Computed values

orthorhombic Al6Au2Pd (Immm, #71) by r2SCAN → density of states N(E) averaged over approximately EF ± 0.2 eV 0.311 states/eV per atom
tetragonal As2LaNi (P4/nmm, #129) by r2SCAN → density of states N(E) averaged over approximately EF ± 0.2 eV 0.723 states/eV per atom
orthorhombic Co2Mo (Cmcm, #63), (001) slab, t_film = 8.2 Å by r2SCAN → density of states N(E) averaged over approximately EF ± 0.2 eV 0.959 states/eV per atom, spin polarization near the Fermi level -9.07 %, largest atomic spin magnetic moment 1.554 Bohr magnetons
monoclinic Rh2Y2Zn (C2/c, #15), (010) slab, t_film = 5.3 Å by r2SCAN+SOC → density of states N(E) averaged over approximately EF ± 0.2 eV 0.610 states/eV per atom
tetragonal Al5NiRu4 (P4/mmm, #123) by HSE06 → density of states N(E) averaged over approximately EF ± 0.2 eV 0.477 states/eV per atom
tetragonal Ge2Ti2W (P4/mbm, #127), (101) slab, t_film = 12.3 Å by BEEF-vdW → density of states N(E) averaged over approximately EF ± 0.2 eV 0.633 states/eV per atom
orthorhombic GdO3Ti (Pnma, #62), (100) slab, t_film = 11.2 Å by r2SCAN → density of states N(E) averaged over approximately EF ± 0.2 eV 0.232 states/eV per atom, spin polarization near the Fermi level 88.08 %, largest atomic spin magnetic moment 6.833 Bohr magnetons
YZr4N4 (I4/m) by PBEsol → density of states N(E) averaged over approximately EF ± 0.2 eV 0.342 states/eV per atom, polycrystalline shear modulus in the Voigt-Reuss-Hill approximation 130.0 GPa, modulus of elasticity (Hill average) 321.6 GPa, C11 375.9 GPa, C12 109.2 GPa, C13 100.9 GPa
tetragonal AgCuSr (I-4m2, #119), (100) slab, t_film = 4.3 Å by HSE06 (remark: doubtful) → density of states N(E) averaged over approximately EF ± 0.2 eV 0.307 states/eV per atom
D019 Co3Pt, (0001) slab, t_film = 8.2 Å by LDA (remark: doubtful) → density of states N(E) averaged over approximately EF ± 0.2 eV 1.002 states/eV per atom, spin polarization near the Fermi level -64.30 %
trigonal MoN2Ta (P-3m1, #164) by HSE06 → density of states N(E) averaged over approximately EF ± 0.2 eV 0.331 states/eV per atom, Fermi velocity averaged over the Fermi surface 7.263 10⁵ m/s
monoclinic Al2Cu4Ni (Cm, #8), (010) slab, t_film = 3.6 Å by HSE06 (remark: doubtful) → density of states N(E) averaged over approximately EF ± 0.2 eV 0.356 states/eV per atom
monoclinic In2Pt2Sr (P2_1/m, #11) by HISS+SOC → density of states N(E) averaged over approximately EF ± 0.2 eV 0.383 states/eV per atom
tetragonal IrV8 (I4/mmm, #139), (100) slab, t_film = 17.8 Å by HSEsol → density of states N(E) averaged over approximately EF ± 0.2 eV 0.731 states/eV per atom
monoclinic InPdPt (C2/m, #12), (010) slab, t_film = 4.1 Å by HSE06 (remark: doubtful) → density of states N(E) averaged over approximately EF ± 0.2 eV 0.473 states/eV per atom
tetragonal AlTi2W (P4/mmm, #123), (110) slab, t_film = 4.6 Å by rMS-RPBEl → density of states N(E) averaged over approximately EF ± 0.2 eV 1.166 states/eV per atom